First-principles data

Ba2ZnN2 in I4/mmm, -1% biaxial strain in the (100) plane / LDA / lowest optical phonon at the zone centre (negative if imaginary): 65.82 cm⁻¹
TaMnP in P4/nmm / revTPSS / density of states within about 0.2 eV of the Fermi level: 0.462 states/eV per atom / spin polarisation near the Fermi level: -7.59 % / largest spin moment on one atom: 1.764 μB
Ti2HfCN2 in P-3m1 / PET-OMat-S (machine-learned potential) / energy of formation: -1.5 eV per atom
ordered Sn0.5Si0.5O2 in Cmmm, (001) biaxial strain, ε_∥ = -3%, ε_⊥ = 0 / PET-OMat-S (machine-learned potential) / energy relative to the unstrained cell: 30.29 meV/atom / mean in-plane stress, positive in tension: -17.25 GPa
Ag2Li3F5 in I4/mmm / PBE (remark: doubtful) / density of states within about 0.2 eV of the Fermi level: 0.209 states/eV per atom
In5NP3As in Imm2 / r²SCAN / energy of formation: -0.2 eV per atom
ordered In0.375Ga0.5Al0.125As in Pm, biaxially strained by -2% in the (001) plane / PBE / energy relative to the unstrained cell: 7.883 meV/atom / mean in-plane stress, positive in tension: -2.411 GPa
NaSbOSe in R3m / PBEsol / mean electron mass: 0.30 electron masses